First-principles data

compound & space group & system & functional & remark & result \\
\hline
breakdown of CCO already adsorbed on ruthenium (101̄1) into CO* and adsorbed C & - & - & r²SCAN+rVV10//rev-vdW-DF2 & not checked against measurements & reaction energy with each species adsorbed separately -1.14 eV \\
a-SiO₂ (4.1 OH/nm²) & - & reaction O-H* + HfCl4 → O-HfCl3* + HCl at a full inhibitor layer of butyltrihydroxysilane (bound by Si(nBu)(OH)3 + H* → SiC4H11O2* + H2O; 2.8 per nm²), A = 1.45 nm², P = 10 Pa & transition-state theory on rev-vdW-DF2//r²SCAN+rVV10 & not checked against measurements; one patch of a glass that a learned potential made; the slab has a lower form; with estimated vibrations & log10 of the net turnover frequency in s⁻¹ at 150 °C, neglecting competing reactions -2.2; log10 of the net turnover frequency in s⁻¹ at 250 °C, neglecting competing reactions 0.2; log10 of the net turnover frequency in s⁻¹ at 350 °C, neglecting competing reactions 0.1 \\
Si(100)-(2×1), with one H on each dimer atom & - & surface Si atom (bonded to 3 Si, and to O of the adsorbate; level with the adsorbate-free surface's top heavy atom) beside reacted benzaldehyde (turned into C7H7O (with H from the slab, on Si)), coverage 0.85 per nm² & HSE06 ΔSCF on r²SCAN+rVV10 geometries & its lab check passed, but had no case like this; other products may be lower & Si 2p3/2 binding energy (referenced to the vacuum level of the adsorbate-free surface, calibrated to one measured line) 104.78 eV; Si 2p3/2 BE shift from the substrate signal 0.87 eV \\
a-In-Zn-O (cation ratio In:Zn = 5:1) & - & In atom (neighbours O at 2.12, 2.15, 2.20, 2.21 and 2.30 Å; nearest metal In at 3.16 Å; 3.34 Å from the defect) at an O vacancy (charge +2; the missing O was bonded to 3 In; nearest metals In at 2.0 Å, In at 2.3 Å, In at 2.7 Å, In at 3.2 Å and In at 3.3 Å) & r²SCAN & such values missed their lab check, which had only other elements; a learned potential made the glass & ¹¹⁵In quadrupolar coupling constant C_Q -230 MHz; EFG asymmetry parameter η 0.64 \\
amorphous In-Ga-Zn oxide (In:Ga:Zn = 1:3:2) & - & O atom (bonded to 1 In and 3 Zn at 2.02 to 2.04 Å), defect-free, quenched sample 7 & r²SCAN with semicore states & such values missed their lab check; a learned potential made the glass & ¹⁷O quadrupole coupling constant (C_Q) -2.36 MHz \\
dissociation of adsorbed TiF₂ into adsorbed TiF and F on Si/Ti-terminated C54 TiSi₂(131) (a < b < c setting) & - & - & rev-vdW-DF2 & this method puts whole depositions too far uphill & reaction energy with each species adsorbed separately 0.96 eV \\
C impurity at the Σ9 (114)[11̄0] symmetric tilt grain boundary in face-centered cubic Cu & - & one solute per 1.08 nm² of boundary area & PBEsol & only its sign in r2SCAN was checked against measurements; the fracture surfaces are metastable & solute-induced change in the work of separation per solute atom in the Rice-Wang model, lowest-energy site on either fracture surface (negative = embrittling) -0.50 eV \\
low-density amorphous structure of InGaZnO₄ at 4.75 grams per cubic centimetre & - & In atom (with a share of the trapped electrons; neighbours O at 2.15, 2.17, 2.19 and 2.58 Å; nearest metal Ga at 2.65 Å; 1.97 Å from the defect) at an O vacancy holding one H (charge -1; as H on metal; the missing O was bonded to 2 In and 1 Ga; nearest metals Ga at 1.9 Å, In at 2.0 Å, In at 2.2 Å, Zn at 3.3 Å and Zn at 3.4 Å) & r²SCAN & a learned potential made the glass; the structure isn't a minimum in HSE06; metals trap two of the electrons, and in HSE06 such forms are almost never as stable as charge +1 & change in s-orbital occupation in the atomic sphere relative to the same atom in the defect-free structure 0.16 \\
SiHF₂* → SiHF* + F* on Rh(211) & - & - & optB88-vdW//rev-vdW-DF2 & the same calculation in rev-vdW-DF2 missed its lab check; only an estimate, as no saddle converged; further bonds break past the saddle & barrier height from the adsorbed reactant to the transition state 0.78 eV \\
Hf₀.₅Zr₀.₅O₂, tetragonal, S.G. P42/nmc, cation sites 12.5% La and 12.5% Ta & - & σ = 0, single SQS configuration, Hf₁₂Zr₁₂La₄Ta₄O₆₄ & r²SCAN & the same calculation in r2SCAN+rVV10 missed its lab check; the tetragonal cell is distorted, and is tetragonal only on average & mean static relative permittivity at constant strain 30.1; smallest eigenvalue of the static εr tensor at zero strain change 20.6; intermediate principal static κ at fixed strain 32.2; maximum principal value of the clamped static dielectric tensor (constant strain) 37.5 \\
oxygen vacancy with incorporated fluorine near the interface of amorphous SiO₂ on amorphous InGaZnO₄, model 2 & - & 3.4 Å into the a-InGaZnO₄ from interface 2 & r²SCAN & one site in one model; not checked against measurements & F binding energy relative to interstitial F 7.0 Å into a-InGaZnO₄, positive if bound, EF at the CBM of a-InGaZnO₄ 2.20 eV \\
3C-SiC & F-43m & O on C's site next to interstitial H, in its lowest form at each charge & HSE06 & the pair may not be bound; not checked against measurements & thermodynamic transition level ε(+3/+1) relative to the valence band maximum at a hydrostatic volumetric strain of -1.5% 0.447 eV; thermodynamic transition level ε(+3/+1) relative to the valence band maximum at a hydrostatic volumetric strain of +1.5% 0.396 eV; charge transition level ε(+3/+1) relative to the VBM at -2% biaxial strain in the (001) plane, most favorable defect orientation 0.271 eV; charge transition level ε(+3/+1) relative to the VBM at +2% biaxial strain in the (001) plane, most favorable defect orientation 0.190 eV; (+3/+1) charge transition level above the VBM at -1% strain under uniaxial stress along [110], most favorable defect orientation 0.346 eV; (+3/+1) charge transition level above the VBM at +1% strain under uniaxial stress along [110], most favorable defect orientation 0.359 eV \\
the gas-phase reaction GaMe2(OH) → GaMe2 + OH & - & - & CCSD(T)//PBE0-D3(BJ) & not checked against measurements & bond dissociation energy at 298 K (as an enthalpy) 462.3 kJ/mol \\
Al₀.₆₇Sc₀.₃₃N (wurtzite), B content 2.08% of cation sites & - & zero pressure, single Al₃₁Sc₁₆BN₄₈ SQS realization, uniform (no nucleation or domain walls) switching through the layered hexagonal structure & LDA & - & Ps along c (ΔP/2) 107.6 μC cm⁻² \\
m-hafnium(IV) oxide & - & Ti interstitial, charge +1, spin 1/2, about Ci symmetry, nucleus: O with 1 Ti at 2.02 Å and 3 Hf at 2.15 to 2.17 Å, 2.02 Å from the atom with the most spin, mean of 2 alike & DD-PBE0 on HSE06 geometries & - & ¹⁷O Fermi contact term 1.13 MHz; anisotropic part b of the ¹⁷O hyperfine interaction (A∥ = a_iso + 2b) -3.92 MHz; ¹⁷O CQ 1.17 MHz; atomic spin population (Voronoi partitioning) 0.036 electrons \\
the aqueous conversion of [TiOF(OH)3]²⁻ (distorted square pyramidal, singlet) to [TiF(OH)5]²⁻ (octahedral, singlet) & - & balanced by liquid water & LC-ωPBE-D3(BJ)/SMD//B3LYP-D4 with no outer waters & not checked against measurements & ΔG° at 25 °C 31.1 kJ/mol \\
free-standing (100) slab of polar orthorhombic (Pca21) ZrO₂ with 6 cation layers & - & polar axis: c, surface substitution: O by NH, 2 per face, cell area: 26 Å² & r²SCAN+rVV10 & not checked against measurements & interlayer relaxation between cation layers 1 and 2 relative to the bulk (numbered from the surface, averaged over both faces) -3.0 %; interlayer relaxation between cation layers 2 and 3 relative to the bulk (numbered from the surface, averaged over both faces) 0.4 %; interlayer relaxation between cation layers 3 and 4 relative to the bulk (numbered from the surface, averaged over both faces) 0.4 % \\
(001)-oriented anatase TiO₂ after surface hydroxylation (4.7 × 10¹⁴ terminal OH groups/cm²) & - & surface O atom (bonded to Ti, and to Hf of the adsorbate; accepting an H bond from O; 0.1 Å above the adsorbate-free surface's top heavy atom) beside reacted Hf(NMe2)4 (turned into C8H25HfN4 (with H from the slab, on O and Ti)), surface concentration Γ = 0.78 nm⁻² & r²SCAN+rVV10 & the real surface's full reconstruction is left out; other products may be lower & r(O-Ti) 1.76 Å; bond length between surface O and adsorbate Hf 2.23 Å; H-to-acceptor distance in the hydrogen bond received from oxygen 1.66 Å \\
gas-phase unimolecular decomposition of the In(NH₂)₂ cation to the In(NH₂) cation and neutral NH₂ & - & - & ωB97M-V//ωB97X-D3(BJ) & not checked against measurements & dissociation energy at 0 K 2.48 eV \\
scandium trialuminide (Al₃Sc) & Pm3̄m, No. 221 & self-supporting film (orientation (111), thickness 1.89 nm), thickness: 8 atomic layers, top-side adsorbate: ordered H at 3.5 atoms/nm², temperature: 300 K, transport direction: [12̄1] & RPBE on rescaled r²SCAN geometries & not checked against measurements & Sharvin conductance per unit width 8.00 G₀/nm; conductance per unit cross-section in the ballistic limit 0.324 ×10¹⁵ S/m²; per-area ballistic conductance ratio (G/A)/(G/A)_bulk 0.583; σ/σ_bulk (same constant τ) 0.349; ballistic conductance ratio G/G_clean (same crystallographic direction) 0.871 \\
native oxide of tungsten, modeled as amorphous WO₃ with 4.1 OH per nm² & - & reaction BuSH → SBu* + H* (by S-H scission; BuSH = butanethiol), A = 1.46 nm², P = 10 Pa & transition-state theory on optB88-vdW//r²SCAN+rVV10 & r2SCAN+rVV10 missed its lab check on sticking probabilities; one patch of a glass that a learned potential made; with estimated vibrations & log10(k/s⁻¹) from the adsorbed state at 250 °C 1.2 \\
reaction of HF with Si(OH)₃–OSiH₃ (model compound for SiO₂) that cleaves the Si–O linkage in aqueous solution & - & 2 additional explicit water molecules, 1 M etchant, associative mechanism & ωB97M-V/SMD//B3LYP-D4 & this method missed its lab check & activation free energy at 25 °C (largest rise from the reactants or any earlier minimum) 62.0 kJ/mol; log10 of the pseudo-first-order Eyring rate constant per bond in s⁻¹ at 25 °C and 1 mol/L etchant 1.9; log k2 (Eyring, per bond, k2 in M⁻¹ s⁻¹, 25 °C, infinite dilution) 1.9 \\
hafnium(IV) silicate (HfSiO₄) & I4₁/amd, No. 141 & B-on-Si substitution & r²SCAN & - & boron Bader net charge at a total defect charge of +1 2.42 e; boron Bader net charge at a total defect charge of -1 2.43 e \\
clean β-Si₃N₄(0001) slab & - & band of the C-H stretch of CH3 bonded to C (the highest in wavenumber of 3 such; one mode per cell) at the reacting site after the step Hf(NEtMe)4 → Hf(NEtMe)3* + NEtMe*, cell area 1.5 nm² & r²SCAN+rVV10 & such values missed their lab check in r2SCAN+rVV10; the product may have lower forms & harmonic frequency ω 3117 1/cm; anharmonic frequency (Morse estimate) 2989 1/cm; vibrational wavenumber in the harmonic approximation with hydrogen exchanged for deuterium 2298 1/cm \\
an extra Y atom in amorphous SiO2 & - & charge +1, Fermi level at mid-gap, mean over cells' lowest sites & HSE06 on r²SCAN geometries & not checked against measurements; a learned potential made the glass & incorporation energy relative to an isolated Y atom -5.40 eV \\
OH-terminated α-Al₂O₃(0001) with 15.3 bridging OH nm⁻² & - & band of the symmetric C-H stretch of CH3 bonded to Si (3 modes per cell) at the reacting site after the step O-H* + SiMe3Cl → O-SiMe3* + HCl, cell area 1.4 nm² & PBEsol & the product may have lower forms & average bond length for the stretching mode 1.105 Å \\
gas-phase reaction PtI3 → PtI2 + I & - & - & a collision-limit estimate on ωB97M(2)//PBE0-D3(BJ) & not checked against measurements; spin-orbit coupling is treated only roughly & maximum possible log10 k∞ at 200 °C, k∞ in s⁻¹ -0.3; maximum possible log10 k∞ at 300 °C, k∞ in s⁻¹ 2.3; maximum possible log10 k∞ at 400 °C, k∞ in s⁻¹ 4.1 \\
unsupported (011) nanosheet comprising 8 cationic layers of m-Hf₀.₅Zr₀.₅O₂ (P21/c) & - & Hf/Zr alternating plane by plane, εxx = εyy = -3%, unpassivated & r²SCAN+rVV10 & not checked against measurements; the k-mesh can miss a band edge & ionisation energy I measured to the upper of the slab's two vacuum levels 7.28 eV; ionisation energy on the lower-vacuum-level side 7.19 eV; electron affinity of the surface with the higher vacuum level 2.95 eV; electron affinity of the surface with the lower vacuum level 2.86 eV; theoretical energy gap (counting any surface states) 4.33 eV \\
the CsCl-type RhAl(110) / 4 atomic planes of bcc Ta(110) / CsCl-type RhAl(110) junction & - & listed from the bottom up, matched at 4:6:4 surface cells, strained by up to 2.7%, each crystal's close-packed rows turned from the last one's by 16° then 16° & r²SCAN & an idealized interface & net QTAIM charge per unit area of the lower RhAl -3.1 e/nm²; net areal charge of the Ta from Bader (QTAIM) partitioning 6.1 e/nm²; net areal Bader charge of the upper RhAl layer -3.1 e/nm² \\
gas-phase dissociation AlH2(NEt2)⁻ → AlH(NEt2) + H⁻ & - & - & ωB97M-V//ωB97X-D3(BJ) & not checked against measurements; the ion is at best metastable & dissociation energy at 0 K 2.83 eV \\
the gas-phase reaction Bi(iPr)3 → Bi(iPr)2 + iPr & - & - & PBE0-D3(BJ) & - & r(Bi-C), leaving ligand, reactant geometry 2.286 Å; total bond order to the leaving ligand (Wiberg-Mayer analysis) 0.89; reciprocal of the compliance constant of the bond that breaks 161 N/m; QTAIM charge of the leaving ligand in the reactant -0.29 e; electronic dissociation energy to unrelaxed fragments 232 kJ/mol \\
dissociative electron attachment to gas-phase RhH(PF₃) yielding Rh(PF₃)⁻ + H & - & - & CCSD(T)//ωB97X-D3(BJ) & not checked against measurements & thermochemical threshold at 0 K 1.33 eV \\